Q: What does rSCAN give for LaYLuScO6 (R3)?
A: The hole mass (harmonic mean over directions) is 1.356 m_e.

Task: estimate the LDA result for Mg2TiGeO6 (R3).
Answer: hole mass (harmonic mean over directions) 1.553 m_e

Q: What does PBEsol give for Al2InScN4 (No. 82) (remark: doubtful)?
A: The hole mass (harmonic mean over directions) is 1.925 m_e.

Task: estimate the r2SCAN+D3(BJ) result for GeSi3O8 (No. 12).
Answer: hole mass (harmonic mean over directions) 1.305 m_e

Task: estimate the SCAN result for SnPbNF (No. 38).
Answer: hole mass (harmonic mean over directions) 0.692 m_e

Q: What does PBEsol give for InGaP2 (P3m1)?
A: The hole mass (harmonic mean over directions) is 0.173 m_e.

Task: estimate the PBEsol result for SnPbSc2O6 (No. 146).
Answer: hole mass (harmonic mean over directions) 2.442 m_e, shear modulus (Hill average) 59.46 GPa, Young's modulus (Hill average) 157.2 GPa, elastic constant C11 255.0 GPa and elastic constant C12 129.5 GPa

Q: What does PBEsol+D3(BJ)-ATM give for TiSi3O8 (No. 115) (uniaxial strain ε = -1% along [001])?
A: The hole mass (harmonic mean over directions) is 1.523 m_e.

Q: What does PBE give for MoLaMgNaO6 (No. 216) (remark: doubtful)?
A: The hole mass (harmonic mean over directions) is 1.546 m_e.

Task: estimate the PBE result for ZnCdMg2Se4 (No. 8).
Answer: hole mass (harmonic mean over directions) 0.429 m_e

Task: estimate the PBEsol result for OII-HfO2 (under an applied pressure of 3 GPa).
Answer: hole mass (harmonic mean over directions) 0.999 m_e

Q: What does LDA give for Al3InP2As2 (No. 6) (+2.4% biaxial (001) strain at constant perpendicular cell length)?
A: The hole mass (harmonic mean over directions) is 0.167 m_e.